Crystal	Symmetry	Theory	Result
IrV2O7	C2	r2SCAN+rVV10	V/N 12.3 Å3/atom
LiReO₄ (lithium perrhenate)	F-43m, no. 216	DFT-r2SCAN	calculated band gap 4.90 eV
Bi₂CuAlS₅	P2₁/m, no. 11	r2SCAN+rVV10	magnetization M 0.00 Bohr magnetons per atom
LaCu₃O₆	I4₁/a, no. 88	DFT-r2SCAN	magnetization M 0.00 Bohr magnetons per atom